First-principles data

1. the reaction cyclo[CCH2CH2CHCHCHCH2CH]* + O* → cyclo[CCH2CH2CCHCH2CHCH]* + OH* on Ir(100): harmonic transition-state theory on RPBE//rev-vdW-DF2 common logarithm of the rate constant of the forward reaction in s⁻¹ per site, at 200 °C and unit coverages 3.6, common logarithm of the rate constant of the forward reaction in s⁻¹ per site, at 300 °C and unit coverages 5.1, common logarithm of the rate constant of the forward reaction in s⁻¹ per site, at 400 °C and unit coverages 6.2, log10 of the reverse rate constant in s⁻¹ at 300 °C, per site at unit coverages 3.5
2. product complex of the gas-phase ligand exchange MoO2(acac)2 + SiH(CH3)3 → MoH(O)2(acac) + Si(CH3)3(OC(CH3)(CHC(CH3)(O))), singlet; acac: acetylacetonate: ωB97X-D3(BJ) Mo–O distance (bond broken in the reaction) 2.39 angstrom, bond order (Mayer) of the Mo–O bond broken on going from reactants to products 0.20, Si–H distance (bond broken in the reaction) 3.72 angstrom, bond order (Mayer) of the Si–H bond broken on going from reactants to products 0.00, molybdenum–hydrogen distance for the bond that the reaction forms 1.70 angstrom, Mo-H MBO (bond formed on reaction) 0.92
3. gas-phase ligand exchange Hf(N(CH3)2)3Cp + Si2H6 → HfH(N(CH3)2)2Cp + CH3N(CH3)SiH2SiH3: transition-state theory with Eckart tunneling on ωB97M-V//ωB97X-D3(BJ) (remark: not checked against measurements) base-10 logarithm of the limiting high-pressure rate constant k_∞ in cm³ molecule⁻¹ s⁻¹ at 100 °C -20.4, base-10 logarithm of the limiting high-pressure rate constant k_∞ in cm³ molecule⁻¹ s⁻¹ at 200 °C -19.5, base-10 logarithm of the limiting high-pressure rate constant k_∞ in cm³ molecule⁻¹ s⁻¹ at 300 °C -18.8, base-10 logarithm of the limiting high-pressure rate constant k_∞ in cm³ molecule⁻¹ s⁻¹ at 400 °C -18.4
4. gas-phase ligand-exchange reaction MoH2Cl2 + SiH4 → MoH3Cl + SiH3Cl: ωB97X-D3(BJ) molar reaction entropy Δ_rS at T = 298 K and p = 1 bar 5.9 J/(mol K), ΔZPE_rxn 0.1 kJ/mol
5. bare β-Si3N4(0001), band of the antisymmetric deformation of CH3 bonded to N (4 modes per cell) at the reacting site after the step SiMe3(NMe2) → SiMe3* + NMe2*, 1.5 nm² cell: r2SCAN+rVV10 (remark: such values missed their lab check in r2SCAN+rVV10; the product may have lower forms) minimum harmonic wavenumber among the band's modes 1456 cm-1, ω_harm (highest mode of the band) 1512 cm-1, band position in the harmonic approximation with the electric vector perpendicular to the surface 1498 cm-1, harmonic IR band position for light polarized parallel to the surface 1490 cm-1
6. an isolated pair of neutral Os and Ir atoms, lowest electronic state found, head-on collision, by centre-of-mass energy: scalar-relativistic r2SCAN (remark: not checked against measurements) r_min at 300 eV 1.000 angstrom, r_min at 1000 eV 0.771 angstrom, r_min at 3000 eV 0.585 angstrom
7. TiSi2O6 (amorphous), one CO molecule, at one cell's bottleneck, in a ring of 1 Ti, 7 Si and 8 O atoms, centred 1.7 Å from the nearest atom of the undisturbed glass, closest contact O to O 2.58 Å, at the transition state: r2SCAN+rVV10 (remark: a learned potential made the glass) highest harmonic frequency of the guest (host atoms fixed) 2150 cm-1, 2nd highest harmonic frequency of the guest (host atoms fixed) 280 cm-1, ω_harm of the guest (3rd highest mode, fixed host) 250 cm-1, 4th highest guest harmonic frequency in the frozen-host approximation 220 cm-1, 5th highest guest harmonic frequency in the frozen-host approximation 210 cm-1
8. isolated slab of 7 cation layers cleaved from bulk α-Al2O3 (corundum, R-3c) along the (0001) plane, 1 lanthanum in place of aluminum per 78 Å² cell, outermost cation layer, clean surfaces, 2×2, Miller indices from a 4.8×4.8×13.0 Å cell: r2SCAN+rVV10 (remark: not checked against measurements) layer-resolved mean bond-vector change on doping, cation layer 1 from the dopant side 0.15 angstrom, layer-resolved mean bond-vector change on doping, cation layer 2 from the dopant side 0.04 angstrom, layer-resolved mean bond-vector change on doping, cation layer 3 from the dopant side 0.01 angstrom, layer-resolved mean bond-vector change on doping, cation layer 4 from the dopant side 0.01 angstrom, layer-resolved mean bond-vector change on doping, cation layer 5 from the dopant side 0.00 angstrom, layer-resolved mean bond-vector change on doping, cation layer 6 from the dopant side 0.00 angstrom